ordered W₀.₅Mo₀.₅N (space group P3̄m1), +2.4% (0001) biaxial strain / DFT (PBEsol) / strain along the (0001) plane normal -1.475 %
TaSi₂CGe₂ (space group P3m1), -4.5% (0001) biaxial strain / DFT (PBE) / strain along the (0001) plane normal 2.890 %
C14 TaMn₂, -1.6% (0001) biaxial strain / DFT (PBEsol) / strain along the (0001) plane normal 1.624 %
GaAl₂PAs₂ (space group P3m1), -2.4% (0001) biaxial strain / DFT (PBEsol) / strain along the (0001) plane normal 1.284 %
ordered CuS₀.₅Se₀.₅ (space group P3m1), +1% (0001) biaxial strain / DFT (PBEsol) / strain along the (0001) plane normal -0.504 %
RuCo2Ni2Si10 (space group R-3m), +1% biaxial strain in the (0001) plane / DFT (PBEsol) / strain along the (0001) plane normal -0.702 %
Nb3WMo3 (space group R3m), +3% biaxial strain in the (0001) plane / DFT (r2SCAN) / strain along the (0001) plane normal -2.426 %
Y3Ni13B2 (space group P6/mmm), +1% biaxial strain in the (0001) plane / DFT (PBEsol) / strain along the (0001) plane normal -0.700 %
Au₃Cu₃Sn₂ (space group P6̄m2), +1% (0001) biaxial strain / DFT (r2SCAN) / strain along the (0001) plane normal -1.100 %
BiAlO₃ (space group R3m), -1% (0001) biaxial strain / DFT (PBE) / strain along the (0001) plane normal 0.244 %
In4Al3P3As4 (space group R3m), -1% biaxial strain in the (0001) plane / DFT (PBEsol) / strain along the (0001) plane normal 0.585 %
SrZrPt₂Bi₂ (space group R3m), +2.25% (0001) biaxial strain / DFT (PBEsol) / strain along the (0001) plane normal -2.561 %
VSn₃S₇Se (space group P3m1), -2% (0001) biaxial strain / rev-vdW-DF2 / strain along the (0001) plane normal 1.751 %
Ge₂BiSbSe₅ (space group R3m), +1% (0001) biaxial strain / rev-vdW-DF2 / strain along the (0001) plane normal -0.920 %
lithium niobate-type TiFeO₃, -0.5% (0001) biaxial strain / DFT (PBE) / strain along the (0001) plane normal 0.556 %
BeZnSeTe (space group P3m1), +0.75% (0001) biaxial strain / DFT (PBE) / strain along the (0001) plane normal -0.305 %
Ge₂V₂Te₅ (space group P3̄m1), -0.5% (0001) biaxial strain / rVV10 / strain along the (0001) plane normal 0.463 %
Sn₂Si₆C₇Ge (space group P3m1), +1.6% (0001) biaxial strain / DFT (PBE) / strain along the (0001) plane normal -0.695 %
tungsten disulphide (space group P6₃/mmc), +1.2% (0001) biaxial strain / PBE+D3(BJ) / strain along the (0001) plane normal -0.378 %
cesium manganese triiodide (space group P6₃/mmc), -1.2% (0001) biaxial strain / DFT (r2SCAN) / strain along the (0001) plane normal 0.321 %
TiSe (space group P63/mmc), +1.2% biaxial strain in the (0001) plane / DFT (PBEsol) / strain along the (0001) plane normal -0.878 %
W₃MoS₂Se₆ (space group P3m1), +0.8% (0001) biaxial strain / PBE+D3(BJ) / strain along the (0001) plane normal -0.296 %
wurtzite magnesium telluride, -4.5% (0001) biaxial strain / DFT (PBEsol) / strain along the (0001) plane normal 4.063 %
ordered TiSe₁.₅Te₀.₅ (space group P3m1), +1% (0001) biaxial strain / PBE+D3(BJ) / strain along the (0001) plane normal -0.790 %